Computed values

Compound	System	Functional	Remark	Result	lab value
cubic Cu$_3$NbSe$_4$(110) with an orthorhombic ZrGeTe$_4$(010) overlayer	-	r2SCAN+rVV10	-	work of separation per unit area 0.37 J/m²; shortest nearest-neighbour distance across the interface 2.61 Å; interface dipole potential step ΔV -0.18 eV	-
B in place of Si at the interface of TiC(111) on 4H-SiC(000-1)	3.05×10¹⁴ per cm²	r²SCAN	a lone dopant may differ; an idealized interface; this method failed its lab check on Si and Ge	change in n-type Schottky barrier height (doped − undoped) 0.65 eV	-
cubic Ge(110) on cubic GaAs(110)	-	r2SCAN+rVV10 with HSE06 band edges	-	VBO (Ge − GaAs) 0.59 eV; CBO (Ge − GaAs) -0.05 eV	the interface of GaAs with Ge: valence band offset = 0.51 eV (Ge's edge is the higher, (001) face), conduction band offset = 0.15 eV (in size, 298 K, non-degenerate p-type Ge on non-degenerate GaAs, approximate, derived from built-in voltages)
Sb in place of Ge or Si at the interface of SiO2 on Si0.5Ge0.5(001)	1.62×10¹⁴ per cm²	r²SCAN	a nearly equal site gives another shift; energies inside the oxide are probably several eV too high; an idealized interface; this method failed its lab check	relative energy when substituting for Si in the first Si$_{0.5}$Ge$_{0.5}$ atomic layer (main interface site = 0) 2.28 eV; substitutional impurity energy on the silicon site in the bulk region of SiO$_2$, referenced to the principal interface site 5.06 eV; substitutional impurity energy on the oxygen site in the bulk region of SiO$_2$, referenced to the principal interface site 0.68 eV	-